Q: What does DFT-PBEsol give for NaLi3Ca4Tl4Sn4 (P-43m)?
A: The cell volume per atom is 25.1 Å³ per atom.

Task: estimate the DFT-r2SCAN result for BaCaCdAsBi (Cmc2_1).
Answer: cell volume per atom 31.8 Å³ per atom

Task: estimate the r2SCAN+rVV10 result for ScGeTe3 (P21/m).
Answer: cell volume per atom 29.6 Å³ per atom

Task: estimate the DFT-PBEsol result for SrPb3O4 (Pm-3m).
Answer: cell volume per atom 17.2 Å³ per atom

Q: What does DFT-PBEsol give for CuAg3Zn2Sn2S8 (P1)?
A: The cell volume per atom is 21.6 Å³ per atom.

Q: What does DFT-PBEsol give for Bi4O4TeS (Cmmm)?
A: The cell volume per atom is 18.7 Å³ per atom.

Task: estimate the r2SCAN+SOC result for Y2Pd5SiGe (P4mm).
Answer: cell volume per atom 17.4 Å³ per atom

Q: What does DFT-HSE06 give for CdAl4SbP3Se (Pm)?
A: The cell volume per atom is 23.4 Å³ per atom.